* NbMo4 (C2/m): r2SCAN formation energy -0.06 eV per atom
* Ta8VGa2 (C2/m): r2SCAN formation energy -0.09 eV per atom